Calculations on an O atom (bonded to 2 In, 1 Ga and 1 Zn at 1.89 to 2.40 Å) in amorphous InGaZnO4 of low density (4.75 g/cm³) (defect-free, quenched sample 1) with r2SCAN (remark: such values missed their lab check; a learned potential made the glass) yield a C_Q(¹⁷O) of -2.93 MHz and an EFG asymmetry parameter η of 0.81.